Calculated properties

Compound, System, Method, Remark, Energy difference from the preferred form (site symmetry 2) [eV], Mean radius R_1 of the first coordination shell of Ge [Å], min. NN distance of Ge [Å], Maximum nearest-neighbor (NN) distance d_max of Ge [Å], off-site displacement of the germanium atom [Å]
"Ge_Zn-doped Zn2SnO4 (P4122) at 12.5% site fraction, 3.1×10²¹ Ge/cm³", "periodic array of neutral dopants, site beside 4 O, at the undoped r2SCAN lattice, second-lowest competing form, moved to the site beside 6 O, site symmetry 2", DFT-r2SCAN, not checked against measurements, 0.78, 1.962, 1.917, 2.027, 0.04